Computed values

Crystal; Symmetry; System; Functional; Work function [eV]; expt.
α-Ti; P63/mmc; (11-20) surface, 7.3 Å film; GGA-PBEsol; 2.50; Ti (P63/mmc): work function 4.33 eV (clean surface in vacuum)
HfSeTe; P3m1; atomically thin sheet, 1-layer slab; LDA; 5.07; -
BaYAs; I4/mmm; (100) surface plane, film thickness 6.7 Å; GGA-PBE; 2.14; -
WMo₅; P2/m; (100) surface plane, film thickness 8.1 Å; GGA-PBEsol; 4.14; -